DFT results

1. a-SiO2 with a surface OH coverage of 4.1 per nm², reaction [C4H9O3P]H* + RuCp2 → [C4H9O3P]Ru(C5H5)* + CpH (RuCp2 = bis(cyclopentadienyl)ruthenium) at a full inhibitor layer of butylphosphonic acid (bound by BuPO3H2 + OH* → PC4H10O3* + H2O; 3.4 per nm²), simulation cell cross-section 1.45 nm²: r2SCAN+rVV10 (remark: one patch of a glass that a learned potential made; the slab has a lower form) TS bond length of the reacting H–C pair 1.54 angstrom, TS bond length of the reacting Ru–O pair 2.27 angstrom, TS bond length of the reacting O–H pair 1.12 angstrom, shortest reacting Ru–C bond distance in the transition-state structure, of 5 2.41 angstrom, largest of 5 reacting Ru–C interatomic distances at the saddle point 3.65 angstrom